{"formula": "gas-phase reaction Al(CH3CH(CH2)CH3)2Cl → Al(CH3CH(CH2)CH3)(CH3)Cl + CH3CHCH2", "xc": "transition-state theory on ωB97M-V//PBE0-D3(BJ) with Lindemann falloff", "remark": "this method missed its lab check on main-group rates", "log10 of the rate constant in s⁻¹ (300 °C, in 100 Pa of N2)": -0.9}
{"formula": "bixbyite In2O3", "sg": "Ia-3", "case": "Bi on In's site, on the In site with 6 O neighbours at a mean 2.19 Å, net spin 1 μB at charge +1 and 0 μB at charge 0", "xc": "DD-r2SCAN", "remark": "from an extrapolated curve; such barriers missed their lab check, and real ones can be far lower", "classical capture barrier from the configuration-coordinate curves (electron capture at charge +1) [eV]": 0.09}
{"formula": "wurtzite ZnO", "sg": "P63mc", "case": "C on O's site, charge +1, spin 3/2, about C3v symmetry, nucleus: Zn with 4 O at 1.97 Å, 3.24 Å from the atom with the most spin", "xc": "HSE06", "remark": "this charge is never the stable one; the isotropic part lacks core polarization", "principal ⁶⁷Zn hyperfine value (smallest in size) [MHz]": -1.83, "principal ⁶⁷Zn hyperfine value (middle in size) [MHz]": -2.15, "principal ⁶⁷Zn hyperfine value (largest in size) [MHz]": -2.15}
{"formula": "SnO2 (P42/mnm) with Ge on 2.08% of the Sn sites (5.7×10²⁰ cm⁻³)", "case": "periodic array of neutral dopants, at the undoped r2SCAN lattice", "xc": "r2SCAN", "remark": "not checked against measurements", "mean linear lattice strain if the cell were freed [%]": -0.166, "lattice strain along c if the cell were freed [%]": -0.207, "lattice strain perpendicular to c if the cell were freed [%]": -0.145, "linear lattice strain per dopant density [Å³]": -2.88, "calculated change in the band gap from the dopants' lattice strain alone [eV]": 0.059}
{"formula": "F-43m InP host with tin incorporated at 1.56% of the indium lattice positions (3.1×10²⁰ cm⁻³)", "case": "periodically repeated neutral impurity, at the pure host's r2SCAN+rVV10 lattice constants, SOC not included", "xc": "r2SCAN", "remark": "not checked against measurements", "calculated band gap of the undoped host [eV]": 1.076}
{"formula": "L12 Al3Sc", "sg": "No. 221", "case": "substitutional Fe on the Sc site", "xc": "r2SCAN", "remark": "not checked against measurements", "isotropic principal value of the elastic dipole (positive if it expands the crystal) [eV]": -5.2}
{"formula": "clean Si(001)-(2×1) with a subsurface Sn atom under the reaction site", "case": "reaction GeH4(g) → GeH3* + H* (dissociative adsorption) at the two atoms of one dimer (bare Si and bare Si), 2.36 nm² surface cell", "xc": "transition-state theory on r2SCAN+rVV10", "remark": "this method missed its lab check on barriers", "log10 of the rate of crossing the barrier in s⁻¹ (from the gas at 1 Torr, per free site, 400 °C)": 3.3, "log10 of the rate of crossing the barrier in s⁻¹ (from the gas at 1 Torr, per free site, 600 °C)": 3.3, "log10 of the rate of crossing the barrier in s⁻¹ (from the gas at 1 Torr, per free site, 800 °C)": 3.3, "log10 of the rate of crossing the barrier in s⁻¹ (from the gas at 1 Torr, per free site, 1000 °C)": 3.3, "log10 of the rate constant of crossing the barrier in s⁻¹ (from the adsorbed state, 400 °C)": 10.1, "log10 of the rate constant of crossing the barrier in s⁻¹ (from the adsorbed state, 600 °C)": 10.6}
{"formula": "rutile GeO2", "sg": "No. 136", "case": "substitutional Cu on the Ge site, most stable configuration of each charge state", "xc": "r2SCAN", "remark": "the supercell may bias an open shell's anisotropy; not checked against measurements", "slope of the formation energy with tensile biaxial strain in the (001) plane (charge -1, Fermi level at the valence band top) [meV/%]": -37, "slope of the formation energy with tensile strain under uniaxial stress along [100] (charge -1, Fermi level at the valence band top) [meV/%]": -10}
{"formula": "MgO", "case": "substitutional C on the Mg site, C relaxes away from the ideal site, net defect charge +2, phonon scattering by carriers not included", "xc": "HSE06 (partly with r2SCAN force constants) + T-matrix and Boltzmann transport", "remark": "the same calculation in r2SCAN missed its lab check on dopants that give free carriers; the defect's scattering is probably a little low", "lattice thermal conductivity at 300 K (1e17 defects/cm³) [W/(m K)]": 54.8, "lattice thermal conductivity at 300 K (1e18 defects/cm³) [W/(m K)]": 54.5, "lattice thermal conductivity at 300 K (1e19 defects/cm³) [W/(m K)]": 51.5, "lattice thermal conductivity at 300 K (1e20 defects/cm³) [W/(m K)]": 36.4, "lattice thermal conductivity at 300 K (1e21 defects/cm³) [W/(m K)]": 15.7}
{"formula": "the intermediate in the aqueous cleavage of the Si-N bond of Si(OH)3-NH2 (a cluster model of silicon nitride) by acid hydrolysis with H3O⁺", "case": "2 further explicit waters, etchant at 1 mol/L, associative path; at this point: adduct", "xc": "B3LYP-D4/C-PCM", "Si-N distance (bond to the leaving group) [Å]": 1.922}
{"formula": "RP-type layered perovskite Ca2ZrO4", "case": "0% biaxially strained (001) film, orthorhombic Pbca, axes as in the undistorted Ruddlesden-Popper cell, a ≤ b", "xc": "PBEsol on r2SCAN+rVV10 geometries", "remark": "this method missed its lab check", "optical permittivity along a": 4.21, "optical permittivity along b": 4.21, "optical permittivity along c": 4.10}
{"formula": "In at the coincidence interface of Cu(111) with Ti-terminated TiN(111)", "case": "one solute atom per 0.66 nm², matched at 4:3 surface cells, rotated by 30°, TiN strained by -2.4% and -2.4%", "xc": "r2SCAN", "remark": "not checked against measurements; an idealized interface, with no sites tried inside the TiN; the conductor would break within itself first", "free-surface segregation energy from a substitutional site in bulk Cu (negative if bound) (solute on the Cu fracture surface) [eV]": -1.24}
{"formula": "clean copper (111) surface", "case": "reaction Hf(NMe2)4 → C8H23HfN4* + H* (by C-H scission; Hf(NMe2)4 = tetrakis(dimethylamido)hafnium) at a full inhibitor layer of 3-hexyne (bound by hexyne → C6H9* + ½ H2; 2.7 per nm²), less one molecule per cell,, 1.48 nm² supercell", "xc": "r2SCAN+rVV10", "remark": "not checked against measurements; an unconfirmed saddle; the inhibitors move aside, over an unknown barrier", "transition-state energy (relative to the separated reactants) [eV]": 0.11, "activation barrier (from the adsorbed state) [eV]": 1.04}
{"formula": "*NHNH → *NHN + *H over Rh(211)", "xc": "rev-vdW-DF2", "remark": "this method missed its lab check", "activation barrier from the adsorbed reactant [eV]": 1.03, "energy of the transition state relative to the gas-phase reactant [eV]": -1.63}
{"formula": "interstitial H in amorphous In-Ga-Zn oxide (In:Ga:Zn = 3:2:1)", "case": "174-atom sample no. 1, Fermi level at the conduction band minimum, against ½H2", "xc": "r2SCAN", "remark": "a learned potential made the glass; not checked against measurements; includes a lasting rearrangement of the glass", "formation energy at the most stable site (charge -1, as a hydroxyl beside two trapped electrons) [eV]": 0.13}
{"formula": "RhAl", "sg": "Pm-3m", "case": "C trapped at a vacancy of Rh", "xc": "RPBE on rescaled r2SCAN geometries", "remark": "not checked against measurements", "log10 of the vacancies per host atom needed to trap half of the C (100 °C)": -16.3, "log10 of the vacancies per host atom needed to trap half of the C (400 °C)": -9.4, "log10 of the vacancies per host atom needed to trap half of the C (800 °C)": -6.2}